Calculated properties

formula & symmetry & functional & result \\
\hline
NiP2O6 & C2/c, No. 15 & r2SCAN+U shifted to the HSE06 gap & RI (long-wavelength limit) 1.67; ion-clamped dielectric constant 2.79; 589 nm refractive index 1.68; long-wavelength refractive-index anisotropy 0.040; optical anisotropy Δn (589 nm) 0.043; Abbe's number 71 \\
MnCo3C & Pm-3m, No. 221 & r²SCAN & single-crystal elastic constant C11 348 GPa; single-crystal elastic constant C12 144 GPa; single-crystal elastic constant C44 84.6 GPa \\
Ca2Rh3PtSn4 & P-4m2, No. 115 & r²SCAN & unscreened Drude plasma frequency ħω_p 3.86 eV; unscreened plasma energy (minimum over polarisation directions) 3.04 eV; energy of the lowest plasmon mode 12.39 eV; −Re(ε)/Im(ε) at a wavelength of 633 nm 0.63; percentage of solar radiation absorbed by an opaque slab 37 %; visible light transmittance of a 10 nm film 40 % \\
MnP2O7 & P21, No. 4 & HSE & largest sphere-integrated Mn moment magnitude 2.59 μ_B \\